According to HSE06 on r²SCAN geometries, an O atom (bonded to 2 In, 1 Ga and 1 Zn; to 2 In and 2 Ga without the defect; 2.80 Å from the defect) at an O vacancy holding one H (charge -1; as H on metal; the missing O was bonded to 1 In and 2 Ga; nearest metals Ga at 1.5 Å, Zn at 1.6 Å, Zn at 2.3 Å, Ga at 2.5 Å and Ga at 3.0 Å) in am-InGaZnO4 (remark: such values missed their lab check; a learned potential made the glass; metals trap two of the electrons, and in HSE06 such forms are almost never as stable as charge +1) has a C_Q (e²qQ/h) of ¹⁷O of 3.88 MHz.